At the B3LYP-D4/C-PCM with 12 explicit outer waters level, the dication [In(C3H7NO2)(OH)(H2O)4]²⁺ in water (octahedral, singlet, ligand bound by 1 carboxyl O, protonated at amine N; ligand, in any protonation state: L-alaninate) (remark: a structure keeps a stray imaginary mode) shows an average bond distance between In and the carboxyl O of the ligand of 2.188 Å, an average In–OH bond length of 2.107 Å, an average In–OH₂ bond length of 2.223 Å, a number of H-bonds donated by the solute to the outer waters of 9 and a number of hydrogen bonds accepted from outer-sphere water molecules of 2.